- ilmenite-type ZnGeO₃ in R3̄, #148: DFT (r2SCAN) mass per unit volume 6.26 g/cm³, E_hull (compound itself excluded from the hull) 16 meV atom⁻¹, E_coh 4.53 eV per atom
- Ag₂BaS₂(101̄3) surface in P3̄m1, #164: r2SCAN+rVV10 surface energy per unit area 0.57 J/m²
- CaO₂ in I4/mmm, #139: DFT (r2SCAN) atomic volume 12.0 Å^3/atom
- cobaltite (CoAsS), (100) surface: RPBE (remark: on (100), C nearest to Co, O to As) DFT-RPBE CO₂ dissociation barrier starting from the gas-phase molecule 1.414 eV